{"compound": "Na1 S2 Sc1", "space_group": "R3̄m, #166", "system": "+3% uniaxial strain along [11-20], other dimensions held", "method": "GLLB-SC", "calculated electronic band gap [eV]": 3.36}